{"compound": "PbBi4Mg2Ti3O15", "space_group": "P1", "method": "HSE06", "mean atomic volume [Å³ per atom]": 14}
{"compound": "Ca9Sn3Si4O16I8", "space_group": "P1", "method": "r2SCAN+rVV10", "formation energy per atom [eV/atom]": -2.6}
{"compound": "LiMgGa", "space_group": "Pnma", "method": "r2SCAN", "photon-energy span of the hyperbolic band [eV]": 0.00, "chroma C*": 1, "L* value": 89, "a* value": 0.00, "yellowness (b*)": 1, "minimum plasma energy over polarizations [eV]": 2.69}
{"compound": "Mo2In8Ga", "space_group": "P4/mmm", "method": "r2SCAN", "formation energy per atom [eV/atom]": 0.0}
{"compound": "CsRbKSb", "space_group": "F-43m", "method": "r2SCAN+rVV10", "magnetic moment per atom [Bohr magnetons per atom]": 0.0}
{"compound": "CaHg3Ti4O12", "space_group": "Im-3", "method": "Meep, on r2SCAN with the gap of HSE06", "flat-lens zone efficiency at λ = 532 nm [%]": 69}
{"compound": "BiTaS2", "space_group": "P6_3/mmc", "method": "rev-vdW-DF2", "formation energy per atom [eV/atom]": -0.8}
{"compound": "BiZr2O2", "space_group": "I4/mmm", "method": "r2SCAN", "formation energy per atom [eV/atom]": -2.4}
{"compound": "Os4GaSi3(1 0 4)", "space_group": "P4/mmm", "method": "PBEsol", "surface energy [J m⁻²]": 2.1}
{"compound": "Na2PbNiO4", "space_group": "C2/c", "system": "double counting: following, kelvin: 600", "method": "r2SCAN+DMFT at 600 K, paramagnetic", "charge gap of the paramagnetic DMFT solution [eV]": 1.9, "largest long-time local moment (z component, paramagnetic DMFT) [μ_B]": 1.88, "largest DMFT instantaneous local moment m_inst along the spin quantisation axis [μ_B]": 1.91}
{"compound": "PdTl(10-10)", "space_group": "P6_3/mmc", "method": "r2SCAN", "work function φ [eV]": 3.8}
{"compound": "Ga4SnO8", "space_group": "C2/m", "method": "HSE06", "largest eigenvalue of the κl tensor at 300 K (HSE06 + BTE) [W m-1 K-1]": 19.51}
{"compound": "Hf4C2NCl2", "space_group": "P-3m1", "method": "Meep, on r2SCAN+D4", "wire-grid PER at 193 nm [dB]": 37.5, "TM transmittance of the wire-grid polarizer at 193 nm [%]": 24}
{"compound": "FeCr(BO3)2", "space_group": "R-3", "method": "r2SCAN+U", "formation energy per atom [eV/atom]": -2.4}
{"compound": "Li2ZnZrSb8O16", "space_group": "C222", "method": "r2SCAN+rVV10", "magnetic moment per atom [Bohr magnetons per atom]": 0.0}
{"compound": "TlInO2", "space_group": "R-3m", "method": "r2SCAN+rVV10 with independent particles and HSE06's gap", "polarization-dependent absorption edge shift [eV]": 0.50, "ε∞ (IPA)": 6.89, "photovoltaic efficiency limit for an absorber thickness of 500 nm [%]": 11.0, "absorption coefficient at 589 nm [per μm]": 0.87}
{"compound": "Cs3MnO4", "space_group": "Pnma", "method": "r2SCAN+U", "elastic shear modulus [GPa]": 12, "E [GPa]": 33}
{"compound": "Mg2PtSi", "space_group": "P6_3/mmc", "method": "HSE06+D3", "calculated density [g cm⁻³]": 7.08}
{"compound": "YCuSi", "space_group": "P6_3/mmc", "system": "spin-orbit: if heavy", "method": "r2SCAN", "ρph(300 K) along the most conductive axis [μΩ-cm]": 37.00, "ratio of the largest to the smallest principal resistivity": 2.47, "phonon contribution to the resistivity at 77 K from Ziman's formula with the r2SCAN functional and any spin-orbit coupling (SOC) correction [μΩ-cm]": 6.23, "(1/ρ)(dρ/dT) of the phonon-limited resistivity at 300 K in r2SCAN with any SOC correction [% per K]": 0.375, "r2SCAN Drude scattering time τ of electrons at 300 K, including any SOC correction [fs]": 13.1, "ωp (r2SCAN + SOC correction, if any) [eV]": 2.84}
{"compound": "PrB2C2", "space_group": "P4/mbm", "method": "r2SCAN", "ρph(300 K) along the most conductive axis [μΩ-cm]": 14.90, "ratio of the largest to the smallest principal resistivity": 1.24, "electrical resistivity due to phonon scattering at 77 K, calculated with Ziman's formula and the r2SCAN functional [μΩ-cm]": 1.41, "phonon-limited temperature coefficient of resistivity α (r2SCAN, 300 K) [% per K]": 0.475, "Drude momentum relaxation time at T = 300 K calculated with r²SCAN [fs]": 11.8, "r2SCAN plasma frequency [eV]": 5.10}
{"compound": "Cs2RbO", "space_group": "P-3m1", "method": "r2SCAN+rVV10", "mean atomic volume [Å³ per atom]": 48}
{"compound": "LiGa6Si", "space_group": "Imm2", "method": "r2SCAN+rVV10", "mean atomic volume [Å³ per atom]": 21}
{"compound": "KFeSiO4", "space_group": "P21", "method": "r2SCAN+U+rVV10", "mean atomic volume [Å³ per atom]": 14}
{"compound": "GeO", "space_group": "P212121", "method": "r2SCAN", "largest principal value of the r2SCAN BTE lattice thermal conductivity tensor at 300 K [W m-1 K-1]": 2.75}
{"compound": "Mg7Si8O22(O2)", "space_group": "C2/m", "method": "r2SCAN", "formation energy per atom [eV/atom]": -2.9}
{"compound": "Sn3Ge", "space_group": "Pmn21", "system": "temperature: 300, bands: hse06", "method": "Boltzmann transport at a constant relaxation time (r2SCAN's bands fitted to HSE06's, with spin-orbit coupling)", "Seebeck coefficient S at 300 K and zero doping [uV/K]": -93}
{"compound": "Cd4Te3S", "space_group": "R3m", "system": "carriers: both", "method": "HSE06 with spin-orbit coupling where it matters, over all directions", "electron effective mass m* [m_0]": 0.13}
{"compound": "Ni11O12", "space_group": "P-3m1", "method": "r2SCAN+U", "K0 [GPa]": 196}
{"compound": "Re2GaAlSi2", "space_group": "P4mm", "method": "HSEsol", "remark": "without LO-TO splitting", "maximum zone-center phonon frequency (no LO-TO splitting) [cm-1]": 495}
{"compound": "LaGdTi2O7", "space_group": "P2_1", "system": "temperature: 300", "method": "r2SCAN+U", "remark": "without scattering by spins", "largest principal value of the r2SCAN+U BTE lattice thermal conductivity tensor at 300 K [W m-1 K-1]": 3.63, "κl,avg (300 K, isotopically pure, BTE, r²SCAN+U) [W m-1 K-1]": 2.95, "lattice thermal conductivity along the a axis at 300 K from the Boltzmann transport equation with r2SCAN+U [W m-1 K-1]": 3.63, "κ_lat,b (300 K, BTE, r²SCAN+U) [W m-1 K-1]": 3.15, "c-axis lattice thermal conductivity at 300 K from the Boltzmann transport equation with r2SCAN+U [W m-1 K-1]": 2.11}
{"compound": "BaPdO3", "space_group": "P63/mmc", "system": "(20-21) surface", "method": "r2SCAN+rVV10", "remark": "perhaps lowered by a distortion", "surface energy [J m⁻²]": 1.1}
{"compound": "CsTlBa2V2O8", "space_group": "P3", "method": "HSE06", "calculated minimum vertical gap between the valence and conduction bands [eV]": 4.82, "calculated electronic band gap Eg with SOC included [eV]": 4.68}